DFT results

- orthorhombic ordered CdS0.2Se0.8(100) [Imm2], 4.3 Å thick film: r²SCAN calculated smallest direct gap 2.322 eV
- tetragonal Bi2O2Se(100) [I4/mmm], 7.9 Å thick film: HSE06 calculated smallest direct gap 2.275 eV